a free-standing (101) slab of polar orthorhombic (Pca21) HfO₂ with 8 cation layers (polar axis along c, under +3% biaxial strain, 1 OH⁻ adsorbed on the positive surface and 1 H⁺ on the negative surface per 39 Å² cell) was studied in r2SCAN+rVV10 (remark: not checked against measurements; the bare film is only metastable; sensitive to the arrangement of H), where its IE shift vs. bare film (from bulk Ev, avg. of both faces) equals 0.17 eV.
Within one-shot HSE06 on r2SCAN+rVV10 orbitals and geometries, an unsupported (112) nanosheet comprising 8 cationic layers of t-ZrO₂ (P42/nmc) (indexed in a 3.6 × 3.6 × 5.2 Å basis, double-sided H₂O adsorption, 1 per side per 37 Å² cell) (remark: not checked against measurements; the bare film is only metastable; it may have no barrier to the lower form; sensitive to the arrangement of H; only metastable) is found to have an IE shift vs. bare film (from bulk Ev, avg. of both faces) of 0.57 eV.
Within one-shot HSE06 on r2SCAN+rVV10 orbitals and geometries, a free-standing (001) film of 10 cation layers cut from rutile (P42/mnm) SnO2 (with 1 HF taken up on each face per 23 Å² cell) (remark: not checked against measurements; sensitive to the arrangement of H) is found to have an IE shift vs. bare film (from bulk Ev, avg. of both faces) of 1.86 eV.